DFT results

Q: What does HSE give for the (11-20) surface of TiTa2Mo6 [P-31m] (7.7 Å film)?
A: The calculated bandgap energy is 0.0 eV.

Task: estimate the DFT-LDA result for the neutral Sr vacancy (V_Sr) (site 2 of 2) in strontium iron copper oxide (Sr3FeCu2O9) [P-3] (simulation box of 45 atoms).
Answer: DOS near E_F (about ±0.4 eV) 0.730 states/eV per atom, spin polarization near the Fermi level -14.88 %, total spin magnetic moment of the cell 13.28 μB and max. atomic spin moment m_s 2.224 μB